a-GaZnO (Ga:Zn = 1:5), H atom (neighbours Zn at 1.69 Å (which has 3 O), Zn at 1.88 Å (4 O); nearest O at 2.58 and 2.71 Å) at an O vacancy with one H 2.8 Å away (charge -1; as H on metal; the missing O was bonded to 1 Ga and 2 Zn; the metals nearest to the vacant site are Zn at 1.5 Å, Ga at 1.6 Å, Zn at 1.9 Å, Zn at 3.2 Å and Zn at 3.5 Å)
functional: DFT (r2SCAN)
remark: such values missed their lab check, which had only other elements; a learned potential made the glass; metals trap two of the electrons, and in HSE06 such forms are almost never as stable as charge +1
²H quadrupolar coupling constant (C_Q): 0.039 MHz
quadrupole asymmetry parameter η: 0.73

a-InGaO (In:Ga = 3:1), H atom (of a hydroxyl; nearest O at 0.979 and 1.98 Å; its O has In at 2.16 Å (which has 5 O), In at 2.36 Å (7 O), In at 2.47 Å (6 O)) at interstitial H (charge +1; as a hydroxyl; nearest metals In at 2.7 Å, In at 2.7 Å, In at 2.8 Å, In at 2.9 Å and In at 3.0 Å)
functional: DFT (r2SCAN)
remark: such values missed their lab check, which had only other elements; a learned potential made the glass; includes a lasting rearrangement of the glass
²H quadrupolar coupling constant (C_Q): 0.252 MHz
quadrupole asymmetry parameter η: 0.05

low-density a-InGaZnO4 (ρ = 4.75 g/cm³), H atom (of a hydroxyl; nearest O at 0.994 and 3.28 Å; its O has Ga at 1.91 Å (which has 4 O), Zn at 1.93 Å (3 O); H at 1.54 Å) at two interstitial H from a split H2 (charge 0; as one H on metal and a hydroxyl; the metals nearest to either H are Zn at 1.6 Å, Ga at 2.5 Å, Zn at 2.5 Å, Ga at 3.2 Å and In at 3.7 Å)
functional: DFT (r2SCAN)
remark: such values missed their lab check, which had only other elements; a learned potential made the glass
²H quadrupolar coupling constant (C_Q): 0.219 MHz
quadrupole asymmetry parameter η: 0.07

a-InGaO (In:Ga = 1:1), H atom (of a hydroxyl; nearest O at 0.972 and 2.08 Å; its O has In at 2.17 Å (which has 6 O), In at 2.40 Å (5 O), In at 2.47 Å (6 O)) at an O vacancy holding two H (charge +2; as one H on metal and a hydroxyl; the missing O was bonded to 2 In and 1 Ga; nearest metals Ga at 1.8 Å, In at 2.3 Å, In at 2.9 Å, In at 3.7 Å and Ga at 3.7 Å)
functional: LAK on r2SCAN geometries
remark: such values missed their lab check, which had only other elements; a learned potential made the glass
²H quadrupolar coupling constant (C_Q): 0.277 MHz
quadrupole asymmetry parameter η: 0.03

amorphous mixed oxide of indium, gallium and zinc in the atomic proportions 3:1:1, H atom (neighbours Zn at 1.63 Å (which has 3 O), In at 2.26 Å (5 O); nearest O at 2.58 and 2.77 Å) at interstitial H (charge -1; as H on metal; nearest metals Zn at 1.6 Å, In at 2.3 Å, In at 2.6 Å, Zn at 3.7 Å and Ga at 3.7 Å)
functional: DFT (r2SCAN)
remark: such values missed their lab check, which had only other elements; a learned potential made the glass; usually not the lowest form at this charge; includes a lasting rearrangement of the glass
²H quadrupolar coupling constant (C_Q): 0.057 MHz
quadrupole asymmetry parameter η: 0.25

a-GaZnO (Ga:Zn = 5:1), H atom (of a hydroxyl; nearest O at 0.972 and 2.17 Å; its O has Ga at 1.89 Å (which has 4 O), Ga at 1.92 Å (4 O)) at interstitial H (charge +1; as a hydroxyl; nearest metals Ga at 2.4 Å, Ga at 2.5 Å, Ga at 2.9 Å, Ga at 3.1 Å and Zn at 3.3 Å)
functional: HSE06 on r2SCAN geometries
remark: such values missed their lab check, which had only other elements; a learned potential made the glass
²H quadrupolar coupling constant (C_Q): 0.277 MHz
quadrupole asymmetry parameter η: 0.10

amorphous mixed oxide of indium, gallium and zinc in the atomic proportions 1:3:6, H atom (neighbours Zn at 1.62 Å (which has 3 O), Zn at 1.83 Å (4 O); nearest O at 2.60 and 2.64 Å) at interstitial H (charge -1; as H on metal; nearest metals Zn at 1.6 Å, Zn at 1.8 Å, Ga at 2.5 Å, Zn at 3.1 Å and Zn at 3.3 Å)
functional: LAK on r2SCAN geometries
remark: such values missed their lab check, which had only other elements; a learned potential made the glass; usually not the lowest form at this charge
²H quadrupolar coupling constant (C_Q): 0.048 MHz
quadrupole asymmetry parameter η: 0.76

amorphous In-Zn oxide (In:Zn = 2:1), H atom (neighbours In at 1.81 Å (which has 4 O), In at 2.16 Å (5 O); nearest O at 2.44 and 2.71 Å) at an O vacancy holding two H (charge 0; as two H on metals; the missing O was bonded to 4 In; nearest metals In at 2.1 Å, In at 2.3 Å, In at 2.4 Å, In at 2.8 Å and Zn at 3.7 Å)
functional: HSE06 on r2SCAN geometries
remark: such values missed their lab check, which had only other elements; a learned potential made the glass
²H quadrupolar coupling constant (C_Q): 0.057 MHz
quadrupole asymmetry parameter η: 0.18

amorphous mixed oxide of indium, gallium and zinc in the atomic proportions 5:1:6, H atom (of a hydroxyl; nearest O at 0.975 and 1.91 Å; its O has In at 2.09 Å (which has 6 O), Zn at 2.12 Å (4 O), In at 2.34 Å (5 O)) at interstitial H (charge -1; as a hydroxyl; nearest metals Zn at 2.4 Å, In at 2.4 Å, Zn at 2.4 Å, In at 2.5 Å and Zn at 2.9 Å)
functional: LAK on r2SCAN geometries
remark: such values missed their lab check, which had only other elements; a learned potential made the glass; the structure isn't a minimum in HSE06; it may ionize in a larger cell; metals trap two of the electrons, and in HSE06 such forms are almost never as stable as charge +1
²H quadrupolar coupling constant (C_Q): 0.265 MHz
quadrupole asymmetry parameter η: 0.01

a-GaZnO (Ga:Zn = 1:2), H atom (of a hydroxyl; nearest O at 0.981 and 1.87 Å; its O has Zn at 2.00 Å (which has 4 O), Zn at 2.05 Å (4 O), Zn at 2.34 Å (5 O)) at interstitial H (charge +1; as a hydroxyl; nearest metals Zn at 2.3 Å, Zn at 2.4 Å, Ga at 2.6 Å, Zn at 2.7 Å and Zn at 3.1 Å)
functional: DFT (r2SCAN)
remark: such values missed their lab check, which had only other elements; a learned potential made the glass; includes a lasting rearrangement of the glass
²H quadrupolar coupling constant (C_Q): 0.246 MHz
quadrupole asymmetry parameter η: 0.03

amorphous mixed oxide of indium, gallium and zinc in the atomic proportions 2:3:1, H atom (of a hydroxyl; nearest O at 0.969 and 2.46 Å; its O has Ga at 2.02 Å (which has 5 O), Ga at 2.04 Å (6 O), Ga at 2.23 Å (5 O)) at interstitial H (charge -1; as a hydroxyl; nearest metals Ga at 2.4 Å, Ga at 2.5 Å, In at 2.6 Å, Ga at 2.7 Å and In at 2.9 Å)
functional: DFT (r2SCAN)
remark: such values missed their lab check, which had only other elements; a learned potential made the glass; it may ionize in a larger cell; metals trap two of the electrons, and in HSE06 such forms are almost never as stable as charge +1
²H quadrupolar coupling constant (C_Q): 0.286 MHz
quadrupole asymmetry parameter η: 0.08

a-InGaO (In:Ga = 1:2), H atom (of a hydroxyl; nearest O at 1.003 and 1.67 Å; its O has Ga at 1.93 Å (which has 4 O), In at 2.28 Å (7 O)) at interstitial H (charge -1; as a hydroxyl; nearest metals Ga at 2.4 Å, In at 2.6 Å, Ga at 2.7 Å, Ga at 2.8 Å and Ga at 3.1 Å)
functional: HSE06 on r2SCAN geometries
remark: such values missed their lab check, which had only other elements; a learned potential made the glass; metals trap two of the electrons, and in HSE06 such forms are almost never as stable as charge +1; includes a lasting rearrangement of the glass
²H quadrupolar coupling constant (C_Q): 0.187 MHz
quadrupole asymmetry parameter η: 0.05

amorphous mixed oxide of indium, gallium and zinc in the atomic proportions 5:1:3, H atom (neighbours In at 1.81 Å (which has 4 O), In at 1.90 Å (5 O); nearest O at 2.51 and 2.59 Å) at interstitial H (charge -1; as H on metal; nearest metals In at 1.8 Å, In at 1.9 Å, Zn at 2.7 Å, Zn at 3.4 Å and In at 3.4 Å)
functional: HSE06 on r2SCAN geometries
remark: such values missed their lab check, which had only other elements; a learned potential made the glass; usually not the lowest form at this charge; includes a lasting rearrangement of the glass
²H quadrupolar coupling constant (C_Q): 0.073 MHz
quadrupole asymmetry parameter η: 0.13

a-InZnO (In:Zn = 1:2), H atom (neighbours Zn at 1.66 Å (which has 3 O), Zn at 1.72 Å (5 O); nearest O at 2.39 and 2.65 Å) at interstitial H (charge -1; as H on metal; nearest metals Zn at 1.7 Å, Zn at 1.7 Å, Zn at 2.6 Å, Zn at 2.7 Å and Zn at 2.9 Å)
functional: LAK on r2SCAN geometries
remark: such values missed their lab check, which had only other elements; a learned potential made the glass; usually not the lowest form at this charge; includes a lasting rearrangement of the glass
²H quadrupolar coupling constant (C_Q): -0.040 MHz
quadrupole asymmetry parameter η: 0.84

amorphous mixed oxide of indium, gallium and zinc in the atomic proportions 1:4:1, H atom (of a hydroxyl; nearest O at 0.989 and 1.92 Å; its O has Ga at 2.08 Å (which has 5 O), In at 2.18 Å (5 O), In at 2.38 Å (6 O)) at interstitial H (charge +1; as a hydroxyl; nearest metals Ga at 2.4 Å, Zn at 2.5 Å, In at 2.6 Å, In at 2.8 Å and Zn at 3.4 Å)
functional: DFT (r2SCAN)
remark: such values missed their lab check, which had only other elements; a learned potential made the glass
²H quadrupolar coupling constant (C_Q): 0.227 MHz
quadrupole asymmetry parameter η: 0.04

amorphous mixed oxide of indium, gallium and zinc in the atomic proportions 2:1:3, H atom (of a hydroxyl; nearest O at 0.972 and 2.18 Å; its O has Zn at 2.07 Å (which has 4 O), In at 2.18 Å (6 O), In at 2.38 Å (5 O)) at interstitial H (charge -1; as a hydroxyl; nearest metals Zn at 2.5 Å, In at 2.5 Å, Zn at 2.5 Å, Zn at 2.6 Å and In at 2.7 Å)
functional: LAK on r2SCAN geometries
remark: such values missed their lab check, which had only other elements; a learned potential made the glass; it may ionize in a larger cell; metals trap two of the electrons, and in HSE06 such forms are almost never as stable as charge +1
²H quadrupolar coupling constant (C_Q): 0.277 MHz
quadrupole asymmetry parameter η: 0.02

amorphous mixed oxide of indium, gallium and zinc in the atomic proportions 1:1:4, H atom (of a hydroxyl; nearest O at 0.987 and 1.90 Å; its O has Ga at 1.92 Å (which has 4 O), Zn at 2.11 Å (5 O), Zn at 2.19 Å (4 O)) at interstitial H (charge -1; as a hydroxyl; nearest metals Ga at 2.5 Å, Zn at 2.6 Å, Zn at 2.6 Å, Zn at 2.9 Å and Ga at 2.9 Å)
functional: LAK on r2SCAN geometries
remark: such values missed their lab check, which had only other elements; a learned potential made the glass; it may ionize in a larger cell; metals trap two of the electrons, and in HSE06 such forms are almost never as stable as charge +1
²H quadrupolar coupling constant (C_Q): 0.228 MHz
quadrupole asymmetry parameter η: 0.04

amorphous In-Ga-Zn oxide (In:Ga:Zn = 3:2:1), H atom (of a hydroxyl; nearest O at 0.968 and 2.44 Å; its O has Ga at 1.92 Å (which has 5 O), In at 2.21 Å (6 O)) at interstitial H (charge -1; as a hydroxyl; nearest metals Ga at 2.4 Å, In at 2.8 Å, Zn at 2.9 Å, Zn at 3.0 Å and Ga at 3.6 Å)
functional: HSE06 on r2SCAN geometries
remark: such values missed their lab check, which had only other elements; a learned potential made the glass; it may ionize in a larger cell; metals trap two of the electrons, and in HSE06 such forms are almost never as stable as charge +1; includes a lasting rearrangement of the glass
²H quadrupolar coupling constant (C_Q): 0.293 MHz
quadrupole asymmetry parameter η: 0.06

a-InGaO (In:Ga = 2:1), H atom (neighbours Ga at 1.77 Å (which has 4 O), Ga at 1.79 Å (4 O); nearest O at 2.60 and 2.70 Å) at an O vacancy holding one H (charge +1; as H on metal; the missing O was bonded to 1 In and 2 Ga; nearest metals Ga at 1.8 Å, Ga at 2.0 Å, In at 2.6 Å, In at 3.3 Å and In at 3.3 Å)
functional: DFT (r2SCAN)
remark: such values missed their lab check, which had only other elements; a learned potential made the glass
²H quadrupolar coupling constant (C_Q): 0.068 MHz
quadrupole asymmetry parameter η: 0.09

amorphous Ga2O3 (a-Ga2O3), H atom (neighbours Ga at 1.58 Å (which has 3 O); nearest O at 2.55 and 2.56 Å) at an O vacancy holding one H (charge +1; as H on metal; the missing O was bonded to 3 Ga; nearest metals Ga at 1.9 Å, Ga at 2.2 Å, Ga at 2.6 Å, Ga at 2.7 Å and Ga at 2.9 Å)
functional: HSE06 on r2SCAN geometries
remark: such values missed their lab check, which had only other elements; a learned potential made the glass
²H quadrupolar coupling constant (C_Q): 0.071 MHz
quadrupole asymmetry parameter η: 0.01

amorphous In2O3 (a-In2O3), H atom (neighbours In at 1.96 Å (which has 5 O), In at 2.00 Å (5 O); nearest O at 2.66 and 2.67 Å) at an O vacancy holding two H (charge +2; as one H on metal and a hydroxyl; the missing O was bonded to 4 In; nearest metals In at 2.1 Å, In at 2.1 Å, In at 2.4 Å, In at 2.6 Å and In at 3.5 Å)
functional: HSE06 on r2SCAN geometries
remark: such values missed their lab check, which had only other elements; a learned potential made the glass
²H quadrupolar coupling constant (C_Q): 0.031 MHz
quadrupole asymmetry parameter η: 0.87

a-GaZnO (Ga:Zn = 1:1), H atom (neighbours Ga at 1.63 Å (which has 3 O), Zn at 1.88 Å (3 O); nearest O at 2.82 and 2.92 Å) at an O vacancy holding one H (charge -1; as H on metal; the missing O was bonded to 1 Ga and 2 Zn; nearest metals Ga at 1.7 Å, Zn at 2.0 Å, Zn at 2.3 Å, Zn at 2.8 Å and Ga at 3.6 Å)
functional: LAK on r2SCAN geometries
remark: such values missed their lab check, which had only other elements; a learned potential made the glass; it may ionize in a larger cell; metals trap two of the electrons
²H quadrupolar coupling constant (C_Q): 0.070 MHz
quadrupole asymmetry parameter η: 0.29

amorphous In-Ga-Zn oxide (In:Ga:Zn = 4:1:1), H atom (neighbours Zn at 1.73 Å (which has 4 O), Ga at 1.74 Å (4 O); nearest O at 2.52 and 2.57 Å) at an O vacancy with one H 3.6 Å away (charge -1; as H on metal; the missing O was bonded to 2 In, 1 Ga and 1 Zn; the metals nearest to the vacant site are Zn at 1.8 Å, In at 1.8 Å, Zn at 2.5 Å, In at 2.7 Å and In at 3.5 Å)
functional: HSE06 on r2SCAN geometries
remark: such values missed their lab check, which had only other elements; a learned potential made the glass; it may ionize in a larger cell; metals trap two of the electrons, and in HSE06 such forms are almost never as stable as charge +1
²H quadrupolar coupling constant (C_Q): 0.054 MHz
quadrupole asymmetry parameter η: 0.31

a-InGaO (In:Ga = 1:5), H atom (neighbours Ga at 1.67 Å (which has 4 O), Ga at 1.85 Å (4 O); nearest O at 2.60 and 2.62 Å; H at 2.13 Å) at an O vacancy holding two H (charge 0; as two H on metals; the missing O was bonded to 3 Ga; nearest metals Ga at 1.9 Å, Ga at 1.9 Å, Ga at 2.1 Å, Ga at 3.1 Å and Ga at 3.6 Å)
functional: LAK on r2SCAN geometries
remark: such values missed their lab check, which had only other elements; a learned potential made the glass
²H quadrupolar coupling constant (C_Q): 0.068 MHz
quadrupole asymmetry parameter η: 0.27